[r²SCAN-D4//ωB97X-D3(BJ)] gas-phase dissociation GeMeBr3 → GeBr3 + CH3 (remark: not checked against measurements): BDE(0 K) = 2.87 eV
[PBE0-D3(BJ)//ωB97X-D3(BJ)] W(NH2)2 + O channel of gas-phase WO(NH2)2 dissociation (remark: not checked against measurements; a ground state's spin is unsure): BDE(0 K) = 7.73 eV
[r²SCAN-D4//ωB97X-D3(BJ)] GeBr + Cl channel of gas-phase GeClBr dissociation (remark: not checked against measurements): BDE(0 K) = 4.07 eV
[CCSD(T)//ωB97X-D3(BJ)] gas-phase dissociation BCl(NMe3) → BCl + NMe3 (remark: not checked against measurements): BDE(0 K) = 0.54 eV